TlCeSn$_2$Br$_8$ in No. 10 by r2SCAN+U -> Sn–Br nearest-neighbor distance 2.89 angstrom, Ce–Br nearest-neighbor distance 2.93 angstrom, Tl–Br nearest-neighbor distance 3.23 angstrom
Cr$_3$CoNi$_{12}$ in No. 123 by r2SCAN -> Co–Ni nearest-neighbor distance 2.46 angstrom, shortest Ni–Ni distance 2.46 angstrom, Cr–Ni nearest-neighbor distance 2.48 angstrom
AcTiAsO$_2$ in No. 63 by r2SCAN -> Ti–O nearest-neighbor distance 1.89 angstrom, Ac–O nearest-neighbor distance 2.58 angstrom, Ti–As nearest-neighbor distance 2.71 angstrom
LiTl$_3$Cr$_2$Cl$_9$ in No. 164 by r2SCAN+U -> Cr–Cl nearest-neighbor distance 2.38 angstrom, Li–Cl nearest-neighbor distance 2.54 angstrom, Tl–Cl nearest-neighbor distance 3.39 angstrom
RbLiCoI$_4$ in No. 11 by r2SCAN+U+rVV10 -> Co–I nearest-neighbor distance 2.59 angstrom, Li–I nearest-neighbor distance 2.76 angstrom, Rb–I nearest-neighbor distance 3.67 angstrom
CaMg$_2$Cu$_4$ in No. 139 by r2SCAN -> shortest Cu–Cu distance 2.43 angstrom, shortest Mg–Mg distance 2.70 angstrom, Ca–Cu nearest-neighbor distance 2.95 angstrom
VPO$_4$ in No. 62 by r2SCAN+U -> P–O nearest-neighbor distance 1.51 angstrom, V–O nearest-neighbor distance 1.92 angstrom
Na$_5$Pr$_4$Ge$_4$O$_{16}$F in No. 82 by r2SCAN -> Ge–O nearest-neighbor distance 1.75 angstrom, Pr–O nearest-neighbor distance 2.36 angstrom, Na–O nearest-neighbor distance 2.39 angstrom, Pr–F nearest-neighbor distance 2.62 angstrom